Computed values

crystal, symmetry, case, theory, remark, result
2H-tungsten disulfide, -, "La-on-W substitution, 1 in every 8 substituted", rVV10, "doubtful: the moment doesn't fit the electron count, so bands are partly filled on this k-mesh", total magnetic moment per cell 2.06 μB; maximum site-projected spin moment 0.287 μB
monoclinic Ni₅As, C2/m, "(110)-oriented surface, 8.1 Å thick layer", r2SCAN, -, density of states N(E) averaged over approximately E_F ± 0.2 eV 1.440 states/eV per atom
monoclinic W₂Ta₂Se₇Te, Pm, "Fe-on-Ta substitution (next to 5 Se and 1 Te), 1 in every 4 substituted", r2SCAN+rVV10, -, substitution energy 2.3 eV
tetragonal Cu₈CaAs₄, I4/m, "(101)-oriented surface, 3.6 Å thick layer", r2SCAN, -, density of states N(E) averaged over approximately E_F ± 0.2 eV 0.527 states/eV per atom
orthorhombic Pd₂CoHf₆, Amm2, "(010)-oriented surface, 6.9 Å thick layer", HSEsol, -, computed band gap 0.0 eV
Cu3Au-type SnPt₃, -, "Mo-on-Sn substitution, 1 in every 8 substituted", r2SCAN, -, cell parameter a 4.017 angstrom; avg. dopant–NN distance (12 neighbors) 2.791 angstrom; change in average atomic volume -0.618 %
monoclinic CoS₂Cl₂, C2/m, "(001)-oriented surface, 7.0 Å thick layer", TM, "doubtful: a missing or small moment may come from starting with too little spin, or none", computed band gap 0.0 eV
trigonal CoIr₂Ru₃, P3̄m1, -, MACE-MPA-0 (machine-learned potential), -, atomic volume 14 A^3/atom